Cs4AcPa3O12 [Im-3m]; r2SCAN; electric field gradient V_zz at Cs 5.38 ×10²¹ V/m²; asymmetry parameter η of the Cs EFG tensor 0.00; Cs quadrupolar coupling magnitude 0.446 MHz; highest ν_NQR(Cs) 0.096 MHz; electric field gradient V_zz at Ac 0.00 ×10²¹ V/m²
monoclinic Co2LiNaCl6 [C2/c]; r2SCAN+U+rVV10; electric field gradient V_zz at Na 0.185 ×10²¹ V/m²; asymmetry parameter η of the Na EFG tensor 0.59; Na quadrupolar coupling magnitude 0.465 MHz; highest ν_NQR(Na) 0.245 MHz; electric field gradient V_zz at Li -0.09 ×10²¹ V/m²; asymmetry parameter η of the Li EFG tensor 0.29
Cu3Nb(PO4)4 [Pm]; r2SCAN; electric field gradient V_zz at Nb 15.8 ×10²¹ V/m²; asymmetry parameter η of the Nb EFG tensor 0.15; Nb quadrupolar coupling magnitude 122 MHz; highest ν_NQR(Nb) 20.3 MHz
rhombohedral Sn4BaSb2 [R-3m]; r2SCAN+rVV10; electric field gradient V_zz at Ba 0.86 ×10²¹ V/m²; asymmetry parameter η of the Ba EFG tensor 0.00; Ba quadrupolar coupling magnitude 4.93 MHz; highest ν_NQR(Ba) 2.47 MHz; electric field gradient V_zz at Sb -0.62 ×10²¹ V/m²; asymmetry parameter η of the Sb EFG tensor 0.00
cubic BaPuO3 (barium plutonate) [Pm-3m]; r2SCAN+U; electric field gradient V_zz at Ba 0.39 ×10²¹ V/m²; asymmetry parameter η of the Ba EFG tensor 0.00; Ba quadrupolar coupling magnitude 2.22 MHz; highest ν_NQR(Ba) 1.11 MHz; electric field gradient V_zz at O -1.11 ×10²¹ V/m²; asymmetry parameter η of the O EFG tensor 0.87
cubic CrSbS [P213]; r2SCAN; electric field gradient V_zz at Cr 0.128 ×10²¹ V/m²; asymmetry parameter η of the Cr EFG tensor 0.00; Cr quadrupolar coupling magnitude 0.464 MHz; highest ν_NQR(Cr) 0.232 MHz; electric field gradient V_zz at Sb 57.6 ×10²¹ V/m²; asymmetry parameter η of the Sb EFG tensor 0.00
VAl5 [P6322]; r2SCAN; electric field gradient V_zz at V 2.75 ×10²¹ V/m²; asymmetry parameter η of the V EFG tensor 0.18; V quadrupolar coupling magnitude 3.45 MHz; highest ν_NQR(V) 0.738 MHz
triclinic VSn2RbF8 [P-1]; r2SCAN+U+rVV10; electric field gradient V_zz at Rb 6.71 ×10²¹ V/m²; asymmetry parameter η of the Rb EFG tensor 0.51; Rb quadrupolar coupling magnitude 21.7 MHz; highest ν_NQR(Rb) 11.3 MHz; electric field gradient V_zz at Sn -18.0 ×10²¹ V/m²; asymmetry parameter η of the Sn EFG tensor 0.22
monoclinic Ti8CN3 [C2/m]; r2SCAN; electric field gradient V_zz at C 0.17 ×10²¹ V/m²; asymmetry parameter η of the C EFG tensor 0.00
tetragonal AlMg2Ca3 [P4/mmm]; r2SCAN; electric field gradient V_zz at Mg 0.14 ×10²¹ V/m²; asymmetry parameter η of the Mg EFG tensor 0.00; Mg quadrupolar coupling magnitude 0.655 MHz; highest ν_NQR(Mg) 0.196 MHz; electric field gradient V_zz at Al -0.76 ×10²¹ V/m²; asymmetry parameter η of the Al EFG tensor 0.00
trigonal BiSiTe3 [P-31m]; r2SCAN+rVV10; electric field gradient V_zz at Te 31.2 ×10²¹ V/m²; asymmetry parameter η of the Te EFG tensor 0.25
monoclinic TaCo2S3 [P21/m]; r2SCAN+rVV10; electric field gradient V_zz at Ta -18.8 ×10²¹ V/m²; asymmetry parameter η of the Ta EFG tensor 0.54; Ta quadrupolar coupling magnitude 1440 MHz; highest ν_NQR(Ta) 299 MHz
C4H10AuO2PSe2 [Iba2]; r2SCAN+rVV10; electric field gradient V_zz at P -2.14 ×10²¹ V/m²; asymmetry parameter η of the P EFG tensor 0.80
tetragonal AlIn2Sc [P4/mmm]; r2SCAN; electric field gradient V_zz at Sc 0.20 ×10²¹ V/m²; asymmetry parameter η of the Sc EFG tensor 0.00; Sc quadrupolar coupling magnitude 1.05 MHz; highest ν_NQR(Sc) 0.225 MHz; electric field gradient V_zz at In 10.2 ×10²¹ V/m²; asymmetry parameter η of the In EFG tensor 0.21
orthorhombic Ca2Sr [Immm]; r2SCAN; electric field gradient V_zz at Sr -0.76 ×10²¹ V/m²; asymmetry parameter η of the Sr EFG tensor 0.83; Sr quadrupolar coupling magnitude 5.59 MHz; highest ν_NQR(Sr) 0.877 MHz; electric field gradient V_zz at Ca -0.11 ×10²¹ V/m²; asymmetry parameter η of the Ca EFG tensor 0.53
rhombohedral RhNi3La2 [R-3m]; r2SCAN; electric field gradient V_zz at La -1.00 ×10²¹ V/m²; asymmetry parameter η of the La EFG tensor 0.00; La quadrupolar coupling magnitude 4.96 MHz; highest ν_NQR(La) 1.06 MHz; electric field gradient V_zz at Ni 3.30 ×10²¹ V/m²; asymmetry parameter η of the Ni EFG tensor 0.99
orthorhombic SnAl4Te7 [Pmn21]; r2SCAN+rVV10; electric field gradient V_zz at Sn -11.0 ×10²¹ V/m²; asymmetry parameter η of the Sn EFG tensor 0.80
orthorhombic Al2FeMn [Pmmm]; r2SCAN; electric field gradient V_zz at Mn 2.47 ×10²¹ V/m²; asymmetry parameter η of the Mn EFG tensor 0.05; Mn quadrupolar coupling magnitude 19.7 MHz; highest ν_NQR(Mn) 5.91 MHz; electric field gradient V_zz at Fe -2.49 ×10²¹ V/m²; asymmetry parameter η of the Fe EFG tensor 0.11
tetragonal RhCa4P [P4/mmm]; r2SCAN; electric field gradient V_zz at P -1.06 ×10²¹ V/m²; asymmetry parameter η of the P EFG tensor 0.00
BaCu2InS4 [I-42m]; r2SCAN; electric field gradient V_zz at Ba -3.31 ×10²¹ V/m²; asymmetry parameter η of the Ba EFG tensor 0.00; Ba quadrupolar coupling magnitude 18.9 MHz; highest ν_NQR(Ba) 9.46 MHz; electric field gradient V_zz at Cu 2.12 ×10²¹ V/m²; asymmetry parameter η of the Cu EFG tensor 0.00
Ca4Pd2Au3 [P-3m1]; r2SCAN; electric field gradient V_zz at Pd -7.21 ×10²¹ V/m²; asymmetry parameter η of the Pd EFG tensor 0.00; Pd quadrupolar coupling magnitude 115 MHz; highest ν_NQR(Pd) 34.5 MHz
rhombohedral UO2F2 (uranyl difluoride) [R-3m]; r2SCAN+rVV10; electric field gradient V_zz at F -5.49 ×10²¹ V/m²; asymmetry parameter η of the F EFG tensor 0.00
monoclinic Ga11BiBa2O20 [Cm]; r2SCAN; electric field gradient V_zz at Bi -54.2 ×10²¹ V/m²; asymmetry parameter η of the Bi EFG tensor 0.10; Bi quadrupolar coupling magnitude 553 MHz; highest ν_NQR(Bi) 92.0 MHz
hexagonal Nb4CP2 [P-62m]; r2SCAN; electric field gradient V_zz at C 0.38 ×10²¹ V/m²; asymmetry parameter η of the C EFG tensor 0.83
orthorhombic Au2MoTi2 [Cmmm]; r2SCAN; electric field gradient V_zz at Ti 2.29 ×10²¹ V/m²; asymmetry parameter η of the Ti EFG tensor 0.04; Ti quadrupolar coupling magnitude 13.7 MHz; highest ν_NQR(Ti) 2.93 MHz; electric field gradient V_zz at Mo 8.58 ×10²¹ V/m²; asymmetry parameter η of the Mo EFG tensor 0.32
trigonal CuNaKF6 [P312]; r2SCAN; electric field gradient V_zz at K -1.24 ×10²¹ V/m²; asymmetry parameter η of the K EFG tensor 0.10; K quadrupolar coupling magnitude 1.81 MHz; highest ν_NQR(K) 0.906 MHz; electric field gradient V_zz at Na 1.09 ×10²¹ V/m²; asymmetry parameter η of the Na EFG tensor 0.04
tetragonal Zn2Rh4TiSi [P4/mmm]; r2SCAN; electric field gradient V_zz at Si -0.21 ×10²¹ V/m²; asymmetry parameter η of the Si EFG tensor 0.00
rhombohedral InYS3 [R-3]; r2SCAN; electric field gradient V_zz at Y 1.20 ×10²¹ V/m²; asymmetry parameter η of the Y EFG tensor 0.00; electric field gradient V_zz at In 2.05 ×10²¹ V/m²; asymmetry parameter η of the In EFG tensor 0.00; In quadrupolar coupling magnitude 38.2 MHz; highest ν_NQR(In) 6.37 MHz
orthorhombic LiNaRb2Se2 [Ibam]; r2SCAN+rVV10; electric field gradient V_zz at Se 1.95 ×10²¹ V/m²; asymmetry parameter η of the Se EFG tensor 0.34
orthorhombic BaTiSe3 (barium titanium selenide) [Cmc21]; r2SCAN+rVV10; electric field gradient V_zz at Ba 4.32 ×10²¹ V/m²; asymmetry parameter η of the Ba EFG tensor 0.05; Ba quadrupolar coupling magnitude 24.6 MHz; highest ν_NQR(Ba) 12.3 MHz; electric field gradient V_zz at Ti -2.68 ×10²¹ V/m²; asymmetry parameter η of the Ti EFG tensor 0.31
monoclinic AlMnTe4 [P2/m]; r2SCAN+rVV10; electric field gradient V_zz at Mn -0.22 ×10²¹ V/m²; asymmetry parameter η of the Mn EFG tensor 0.90; Mn quadrupolar coupling magnitude 1.73 MHz; highest ν_NQR(Mn) 0.466 MHz; electric field gradient V_zz at Al 0.17 ×10²¹ V/m²; asymmetry parameter η of the Al EFG tensor 0.18
tetragonal CuMgCa2Ba [P4/mmm]; r2SCAN; electric field gradient V_zz at Cu -4.88 ×10²¹ V/m²; asymmetry parameter η of the Cu EFG tensor 0.00; Cu quadrupolar coupling magnitude 26.0 MHz; highest ν_NQR(Cu) 13.0 MHz